Calculated properties

compound  case  functional  remark  result
melt-quenched amorphous InGaZnO4 (quench rate 270 K/ps)  Ga atom (bonded to 4 O; 3.41 Å from the defect) at interstitial H (charge -1; as a hydroxyl; nearest metals Zn at 2.5 Å, Ga at 2.8 Å, In at 2.9 Å, Zn at 3.0 Å and Ga at 3.1 Å)  LAK on r²SCAN geometries  such values missed their lab check; a learned potential made the glass; metals trap two of the electrons, and in HSE06 such forms are almost never as stable as charge +1; includes a lasting rearrangement of the glass  ⁷¹Ga NMR quadrupolar coupling parameter C_Q 27.6 MHz
amorphous mixed oxide of indium, gallium and zinc in the atomic proportions 1:2:1  Ga atom (bonded to 5 O; 2.75 Å from the defect) at an O vacancy (charge +2; the missing O was bonded to 1 Ga and 3 Zn; nearest metals Zn at 2.2 Å, Zn at 2.4 Å, Ga at 2.7 Å, Zn at 2.9 Å and In at 3.5 Å)  HSE06 on r²SCAN geometries  such values missed their lab check; a learned potential made the glass; the sign means little, as η is near 1  ⁷¹Ga NMR quadrupolar coupling parameter C_Q 16.8 MHz
amorphous In-Ga-O with In:Ga = 1:2  Ga atom (bonded to 4 O; 3.56 Å from the defect) at interstitial H (charge +1; as a hydroxyl; nearest metals Ga at 2.5 Å, Ga at 2.5 Å, Ga at 2.7 Å, Ga at 3.3 Å and Ga at 3.5 Å)  HSE06 on r²SCAN geometries  such values missed their lab check; a learned potential made the glass  ⁷¹Ga NMR quadrupolar coupling parameter C_Q -11.9 MHz
amorphous Ga-Zn-O with Ga:Zn = 5:1  Ga atom (bonded to 5 O; 2.56 Å from the defect) at interstitial H (charge +1; as a hydroxyl; nearest metals Ga at 2.5 Å, Ga at 2.5 Å, Zn at 2.5 Å, Zn at 2.5 Å and Ga at 2.6 Å)  DFT-r2SCAN  such values missed their lab check; a learned potential made the glass; includes a lasting rearrangement of the glass  ⁷¹Ga NMR quadrupolar coupling parameter C_Q -17.7 MHz; asymmetry parameter of the nuclear quadrupole interaction 0.05
amorphous Ga-Zn-O with Ga:Zn = 1:1  Ga atom (bonded to 4 O; 3.57 Å from the defect) at an O vacancy holding one H (charge +1; as H on metal; the missing O was bonded to 2 Ga and 2 Zn; nearest metals Zn at 1.8 Å, Zn at 2.0 Å, Ga at 2.5 Å, Zn at 3.0 Å and Ga at 3.0 Å)  DFT-r2SCAN  such values missed their lab check; a learned potential made the glass  ⁷¹Ga NMR quadrupolar coupling parameter C_Q -13.2 MHz; asymmetry parameter of the nuclear quadrupole interaction 0.73
amorphous Ga-Zn-O with Ga:Zn = 1:5  Ga atom (neighbours O at 1.82, 1.84 and 1.88 Å; H at 1.64 Å; nearest metal Zn at 2.97 Å; 1.64 Å from the defect) at an O vacancy holding one H (charge +1; as H on metal; the missing O was bonded to 1 Ga and 2 Zn; nearest metals Ga at 1.9 Å, Zn at 2.0 Å, Zn at 2.6 Å, Zn at 2.8 Å and Zn at 2.9 Å)  HSE06 on r²SCAN geometries  such values missed their lab check; a learned potential made the glass; includes a lasting rearrangement of the glass  ⁷¹Ga NMR quadrupolar coupling parameter C_Q 10.2 MHz; asymmetry parameter of the nuclear quadrupole interaction 0.40
amorphous mixed oxide of indium, gallium and zinc in the atomic proportions 3:1:2  Ga atom (bonded to 4 O; 2.88 Å from the defect) at interstitial H (charge +1; as a hydroxyl; nearest metals Zn at 2.4 Å, In at 2.5 Å, Ga at 2.6 Å, Ga at 2.9 Å and In at 2.9 Å)  HSE06 on r²SCAN geometries  such values missed their lab check; a learned potential made the glass; includes a lasting rearrangement of the glass  ⁷¹Ga NMR quadrupolar coupling parameter C_Q -14.3 MHz
amorphous In-Ga-Zn oxide (In:Ga:Zn = 1:3:2)  Ga atom (bonded to 5 O; 3.13 Å from the defect) at interstitial H (charge -1; as a hydroxyl; nearest metals Zn at 2.4 Å, Zn at 2.5 Å, Zn at 2.8 Å, In at 2.9 Å and Ga at 2.9 Å)  HSE06 on r²SCAN geometries  such values missed their lab check; a learned potential made the glass; metals trap two of the electrons, and in HSE06 such forms are almost never as stable as charge +1; the sign means little, as η is near 1  ⁷¹Ga NMR quadrupolar coupling parameter C_Q -15.2 MHz
amorphous mixed oxide of indium, gallium and zinc in the atomic proportions 1:1:2  Ga atom (bonded to 4 O; 3.88 Å from the defect) at an O vacancy (charge +2; the missing O was bonded to 1 In, 1 Ga and 2 Zn; nearest metals Zn at 1.7 Å, In at 2.3 Å, Ga at 2.5 Å, Zn at 3.1 Å and Zn at 3.3 Å)  LAK on r²SCAN geometries  such values missed their lab check; a learned potential made the glass; includes a lasting rearrangement of the glass  ⁷¹Ga NMR quadrupolar coupling parameter C_Q -11.7 MHz
amorphous In-Ga-O with In:Ga = 1:5  Ga atom (bonded to 5 O; 3.42 Å from the defect) at an O vacancy holding two H (charge +2; as one H on metal and a hydroxyl; the missing O was bonded to 3 Ga; nearest metals Ga at 2.0 Å, Ga at 2.2 Å, Ga at 2.6 Å, Ga at 3.2 Å and Ga at 3.4 Å)  HSE06 on r²SCAN geometries  such values missed their lab check; a learned potential made the glass  ⁷¹Ga NMR quadrupolar coupling parameter C_Q 11.1 MHz
amorphous mixed oxide of indium, gallium and zinc in the atomic proportions 2:2:1  Ga atom (bonded to 5 O at 1.82 to 2.08 Å), undefected host, quenched structure no. 7  HSE06 on r²SCAN geometries  such values missed their lab check; a learned potential made the glass  ⁷¹Ga NMR quadrupolar coupling parameter C_Q -14.0 MHz
amorphous mixed oxide of indium, gallium and zinc in the atomic proportions 2:3:1  Ga atom (with a share of the trapped electrons; neighbours O at 1.90, 1.93 and 1.98 Å; nearest metal Ga at 2.40 Å; 2.52 Å from the defect) at interstitial H (charge -1; as a hydroxyl; nearest metals Zn at 2.5 Å, Ga at 2.5 Å, Ga at 2.6 Å, Ga at 2.8 Å and Ga at 3.2 Å)  HSE06 on r²SCAN geometries  such values missed their lab check; a learned potential made the glass; metals trap two of the electrons, and in HSE06 such forms are almost never as stable as charge +1  ⁷¹Ga NMR quadrupolar coupling parameter C_Q 39.2 MHz; asymmetry parameter of the nuclear quadrupole interaction 0.46
amorphous mixed oxide of indium, gallium and zinc in the atomic proportions 2:1:1  Ga atom (bonded to 5 O; to 4 O without the defect; 2.57 Å from the defect) at interstitial H (charge -1; as a hydroxyl; nearest metals In at 2.5 Å, Zn at 2.6 Å, Ga at 2.6 Å, In at 2.6 Å and In at 3.0 Å)  DFT-r2SCAN  such values missed their lab check; a learned potential made the glass; it may ionize in a larger cell; metals trap two of the electrons, and in HSE06 such forms are almost never as stable as charge +1; includes a lasting rearrangement of the glass  ⁷¹Ga NMR quadrupolar coupling parameter C_Q 16.1 MHz; asymmetry parameter of the nuclear quadrupole interaction 0.66
amorphous mixed oxide of indium, gallium and zinc in the atomic proportions 4:2:3  Ga atom (neighbours O at 1.89, 1.91, 1.93, 1.98 and 2.08 Å; nearest metal Zn at 2.85 Å; 3.33 Å from the defect) at interstitial H (charge +1; as a hydroxyl; nearest metals Ga at 2.4 Å, Zn at 2.5 Å, In at 2.5 Å, Zn at 2.7 Å and In at 2.7 Å)  DFT-r2SCAN  such values missed their lab check; a learned potential made the glass  ⁷¹Ga NMR quadrupolar coupling parameter C_Q -15.2 MHz; asymmetry parameter of the nuclear quadrupole interaction 0.62
amorphous mixed oxide of indium, gallium and zinc in the atomic proportions 1:3:6  Ga atom (bonded to 4 O; 2.64 Å from the defect) at interstitial H (charge -1; as H on metal; nearest metals Ga at 1.7 Å, Zn at 1.8 Å, Ga at 2.2 Å, Ga at 2.6 Å and In at 3.5 Å)  HSE06 on r²SCAN geometries  such values missed their lab check; a learned potential made the glass; usually not the lowest form at this charge  ⁷¹Ga NMR quadrupolar coupling parameter C_Q 16.6 MHz
amorphous Ga2O3  Ga atom (neighbours O at 1.82, 1.84, 1.86 and 1.91 Å; nearest metal Ga at 2.97 Å; 2.85 Å from the defect) at an O vacancy (charge +2; the missing O was bonded to 3 Ga; nearest metals Ga at 2.6 Å, Ga at 2.8 Å, Ga at 2.8 Å, Ga at 3.0 Å and Ga at 3.2 Å)  DFT-r2SCAN  such values missed their lab check; a learned potential made the glass; the sign means little, as η is near 1  ⁷¹Ga NMR quadrupolar coupling parameter C_Q -19.3 MHz; asymmetry parameter of the nuclear quadrupole interaction 0.95
amorphous In-Ga-Zn oxide (In:Ga:Zn = 5:1:3)  Ga atom (bonded to 5 O; 3.85 Å from the defect) at an O vacancy (charge +2; the missing O was bonded to 1 Ga and 2 Zn; nearest metals Zn at 2.4 Å, Ga at 2.5 Å, Zn at 2.7 Å, Zn at 3.0 Å and Zn at 3.4 Å)  HSE06 on r²SCAN geometries  such values missed their lab check; a learned potential made the glass; includes a lasting rearrangement of the glass  ⁷¹Ga NMR quadrupolar coupling parameter C_Q -29.4 MHz
amorphous mixed oxide of indium, gallium and zinc in the atomic proportions 5:1:6  Ga atom (bonded to 4 O at 1.83 to 1.90 Å), undefected host, quenched structure no. 3  LAK on r²SCAN geometries  such values missed their lab check; a learned potential made the glass  ⁷¹Ga NMR quadrupolar coupling parameter C_Q 17.0 MHz
amorphous In-Ga-Zn oxide (In:Ga:Zn = 2:1:3)  Ga atom (bonded to 4 O; to 5 O without the defect; 2.38 Å from the defect) at an O vacancy (charge 0; the missing O was bonded to 2 In, 1 Ga and 1 Zn; nearest metals In at 1.9 Å, In at 2.2 Å, Ga at 2.4 Å, Zn at 3.0 Å and Zn at 3.4 Å)  DFT-r2SCAN  such values missed their lab check; a learned potential made the glass; includes a lasting rearrangement of the glass  ⁷¹Ga NMR quadrupolar coupling parameter C_Q 23.8 MHz; asymmetry parameter of the nuclear quadrupole interaction 0.49